Relaxed structures from a DFT study of TaF5 adsorbed on bare monoclinic ZrO2(-111)

They can include metastable forms and reference structures, such as a clean host or a free molecule. Learned potentials proposed many of the starting structures, and made any amorphous part.

A slab (F5O72TaZr36), relaxed in r2SCAN+rVV10 with the first 36 atoms held:
114
Lattice="11.9703 0 0 -4.9808 11.1149 0 0 0 30" pbc="T T F"
O 8.003 3.232 5
O 2.352 6.937 5
O -3.298 10.642 5
O 10.682 0.442 5.446
O 5.032 4.147 5.446
O -0.619 7.852 5.446
O 4.436 0.532 5.537
O -1.214 4.237 5.537
O 5.106 7.942 5.537
O 8.232 0.659 5.926
Zr 9.528 2.347 5.899
O 2.582 4.364 5.926
Zr 3.877 6.052 5.899
O -3.069 8.069 5.926
Zr -1.773 9.757 5.899
O 1.8 2.027 6.142
O 8.12 5.732 6.142
O 2.47 9.437 6.142
Zr 3.832 2.599 6.155
Zr -1.819 6.304 6.155
Zr 4.501 10.009 6.155
Zr 6.307 0.128 6.431
Zr 0.589 0.353 6.428
Zr 0.657 3.833 6.431
Zr 6.909 4.058 6.428
Zr 6.976 7.538 6.431
Zr 1.258 7.763 6.428
O 5.876 2.143 6.948
O 0.226 5.848 6.948
O 6.546 9.553 6.948
O -0.562 2.257 7.149
O 5.758 5.962 7.149
O 0.108 9.667 7.149
O 8.593 3.098 7.498
O 2.943 6.803 7.498
O -2.708 10.508 7.498
O 3.774 2.954 8.148
O -1.868 6.661 8.137
O 4.439 10.377 8.136
O 6.687 0.203 8.524
O 1.058 3.925 8.515
O 7.361 7.62 8.502
O 0.239 0.304 8.736
O 6.561 4.015 8.732
O 0.922 7.722 8.741
Zr 6.199 9.475 9.045
Zr 5.529 2.085 9.088
Zr -0.095 5.766 9.051
O 4.252 0.459 9.244
O -1.402 4.187 9.17
O 4.912 7.885 9.181
Zr -0.268 2.305 9.278
Zr 6.043 5.997 9.289
Zr 0.388 9.706 9.308
Zr 8.616 3.614 9.501
Zr 2.967 7.309 9.506
Zr -2.695 11.004 9.496
O 9.756 1.73 9.615
O 4.093 5.439 9.615
O -1.573 9.125 9.578
Zr -2.85 7.528 9.745
Zr 8.453 0.146 9.755
Zr 2.834 3.822 9.803
O 1.785 1.884 10.072
O 8.097 5.598 10.06
O 2.454 9.309 10.108
O 7.317 1.988 10.279
O 1.652 5.697 10.311
O -4.028 9.361 10.286
O 4.566 2.925 10.706
O -1.066 6.658 10.673
O 5.222 10.338 10.668
O -0.211 2.902 11.269
O 6.078 6.564 11.301
O 0.39 10.105 11.372
O 8.945 3.676 11.647
O -2.434 10.97 11.608
O 3.242 7.37 11.656
O 8.112 0.073 11.872
O 2.485 3.803 11.899
O -3.183 7.45 11.851
Zr 1.408 1.855 12.321
Zr 2.159 9.231 12.333
Zr 7.787 2.112 12.373
Zr 7.75 5.541 12.354
Zr 2.045 5.795 12.393
Zr -3.672 9.432 12.362
O 6.522 3.855 12.457
O 0.223 0.163 12.587
Zr 5.186 10.726 12.649
Zr -1.131 7.004 12.653
Zr 4.529 3.34 12.815
O 0.912 7.643 12.769
Zr -0.737 10.899 12.85
Zr -1.153 3.584 12.895
O 0.128 5.286 12.889
Zr 5.138 7.25 12.924
O 5.816 1.387 12.95
O 6.43 8.949 12.954
O 3.301 1.696 13.102
O 9.728 1.658 13.093
O 3.917 5.413 13.292
O -2.328 5.469 13.345
O -1.761 9.073 13.264
O 3.975 9.153 13.338
O 0.371 2.689 13.773
O 6.657 6.329 13.79
O 1.161 10.271 13.921
F 7.571 2.275 14.519
F 5.116 2.768 14.812
Ta 6.206 0.85 14.93
F 4.272 0.243 14.961
F 7.834 0.094 15.5
F 5.818 1.099 16.732

A slab (F5O72TaZr36), relaxed in r2SCAN+rVV10 with the first 36 atoms held:
114
Lattice="11.9703 0 0 -4.9808 11.1149 0 0 0 30" pbc="T T F"
O 8.003 3.232 5
O 2.352 6.937 5
O -3.298 10.642 5
O 10.682 0.442 5.446
O 5.032 4.147 5.446
O -0.619 7.852 5.446
O 4.436 0.532 5.537
O -1.214 4.237 5.537
O 5.106 7.942 5.537
O 8.232 0.659 5.926
Zr 9.528 2.347 5.899
O 2.582 4.364 5.926
Zr 3.877 6.052 5.899
O -3.069 8.069 5.926
Zr -1.773 9.757 5.899
O 1.8 2.027 6.142
O 8.12 5.732 6.142
O 2.47 9.437 6.142
Zr 3.832 2.599 6.155
Zr -1.819 6.304 6.155
Zr 4.501 10.009 6.155
Zr 6.307 0.128 6.431
Zr 0.589 0.353 6.428
Zr 0.657 3.833 6.431
Zr 6.909 4.058 6.428
Zr 6.976 7.538 6.431
Zr 1.258 7.763 6.428
O 5.876 2.143 6.948
O 0.226 5.848 6.948
O 6.546 9.553 6.948
O -0.562 2.257 7.149
O 5.758 5.962 7.149
O 0.108 9.667 7.149
O 8.593 3.098 7.498
O 2.943 6.803 7.498
O -2.708 10.508 7.498
O 3.782 2.972 8.138
O -1.88 6.651 8.146
O 4.451 10.4 8.127
O 6.693 0.228 8.519
O 1.042 3.93 8.512
O 7.373 7.62 8.508
O 0.227 0.304 8.739
O 6.569 4.018 8.733
O 0.913 7.718 8.753
Zr -0.105 5.783 9.047
Zr 5.524 2.076 9.071
O 4.913 7.884 9.139
Zr 6.22 9.474 9.056
O 4.251 0.465 9.198
O -1.4 4.171 9.21
Zr -0.288 2.304 9.281
Zr 6.049 6.012 9.282
Zr 0.392 9.723 9.328
Zr 8.608 3.617 9.503
Zr 2.97 7.33 9.511
Zr -2.687 10.97 9.488
O 9.753 1.73 9.643
O 4.104 5.447 9.618
O -1.556 9.113 9.575
Zr 8.448 0.129 9.743
Zr 2.836 3.857 9.762
Zr -2.858 7.547 9.785
O 1.783 1.896 10.005
O 8.098 5.599 10.088
O 2.453 9.324 10.06
O 7.303 2.004 10.312
O 1.651 5.679 10.305
O -4.005 9.375 10.299
O 5.152 10.262 10.645
O 4.562 2.94 10.68
O -1.086 6.625 10.686
O 6.096 6.631 11.28
O -0.211 2.864 11.372
O 0.425 10.194 11.362
O 3.246 7.371 11.628
O -2.356 11.03 11.572
O 8.962 3.66 11.656
O 8.139 0.093 11.877
O 2.489 3.743 11.868
O -3.177 7.505 11.897
Zr 1.519 1.71 12.116
O 0.109 0.269 12.204
Zr 2.126 9.233 12.343
Zr 7.654 2.068 12.387
Zr 7.743 5.626 12.371
Zr 2.042 5.752 12.377
O 6.554 3.92 12.544
Zr -3.576 9.544 12.471
Zr 5.192 10.738 12.604
Zr 4.554 3.369 12.738
Zr -1.103 6.999 12.663
O 0.919 7.53 12.667
Zr -1.313 3.594 12.839
Zr 5.123 7.318 12.885
O 5.791 1.57 12.962
O 0.139 5.137 12.987
O 6.472 9.054 12.954
Zr -0.484 10.864 13.103
O 3.289 1.675 13.196
O 3.953 5.45 13.184
O -1.571 8.98 13.188
O 9.629 1.753 13.296
O -2.341 5.437 13.341
O 4.006 9.158 13.315
O 6.652 6.414 13.785
O 1.125 10.043 13.836
O 0.986 2.391 14.064
F -3.151 10.897 14.066
F 4.036 3.203 14.837
Ta 2.447 1.844 15.116
F 3.989 0.529 15.226
F 1.646 0.739 16.38
F 2.213 3.192 16.382
